Computed values

Ga6La2Ba (P6/mmm, No. 191); r2SCAN; average QTAIM atomic volume of Ba 26.7 Å³; average QTAIM atomic volume of La 25.5 Å³; average QTAIM atomic volume of Ga 25.1 Å³
LaBaLiTe3 (Cmcm, No. 63); r²SCAN+rVV10; average QTAIM atomic volume of Li 3.9 Å³; average QTAIM atomic volume of Ba 29.6 Å³; average QTAIM atomic volume of La 23.4 Å³; average QTAIM atomic volume of Te 49.9 Å³
Al2Zn2Ba3 (Pbcm, No. 57); r2SCAN; average QTAIM atomic volume of Ba 31.7 Å³; average QTAIM atomic volume of Zn 28.0 Å³; average QTAIM atomic volume of Al 33.7 Å³
C10H12O3N2 (P1, No. 1); r²SCAN+rVV10; average QTAIM atomic volume of C 10.4 Å³; average QTAIM atomic volume of H 6.0 Å³; average QTAIM atomic volume of O 16.5 Å³; average QTAIM atomic volume of N 15.9 Å³
Sn2Co2La2C (C2/m, No. 12); r2SCAN; average QTAIM atomic volume of La 22.6 Å³; average QTAIM atomic volume of Co 16.2 Å³; average QTAIM atomic volume of Sn 27.1 Å³; average QTAIM atomic volume of C 13.0 Å³
Hf3La4O12 (P-1, No. 2); r2SCAN; average QTAIM atomic volume of La 18.4 Å³; average QTAIM atomic volume of Hf 10.6 Å³; average QTAIM atomic volume of O 14.4 Å³
CuTl2LiS2 (Ibam, No. 72); r²SCAN+rVV10; average QTAIM atomic volume of Li 3.2 Å³; average QTAIM atomic volume of Tl 28.9 Å³; average QTAIM atomic volume of Cu 12.7 Å³; average QTAIM atomic volume of S 25.5 Å³
Sr2CaZn2 (P4/mbm); r2SCAN; average QTAIM atomic volume of Sr 24.5 Å³; average QTAIM atomic volume of Ca 30.8 Å³; average QTAIM atomic volume of Zn 43.4 Å³
Bi2IrZr4 (I4/mcm, No. 140); r2SCAN; average QTAIM atomic volume of Zr 17.1 Å³; average QTAIM atomic volume of Ir 24.2 Å³; average QTAIM atomic volume of Bi 37.9 Å³
RhSc3 (Pnma, No. 62); r2SCAN; average QTAIM atomic volume of Sc 16.1 Å³; average QTAIM atomic volume of Rh 37.2 Å³
Ga2Cu3La3 (Cmcm, No. 63); r2SCAN; average QTAIM atomic volume of La 24.6 Å³; average QTAIM atomic volume of Cu 20.8 Å³; average QTAIM atomic volume of Ga 21.5 Å³
ZnPd6Ca2B (R-3m, No. 166); r2SCAN; average QTAIM atomic volume of Ca 14.0 Å³; average QTAIM atomic volume of Pd 21.3 Å³; average QTAIM atomic volume of Zn 14.7 Å³; average QTAIM atomic volume of B 5.9 Å³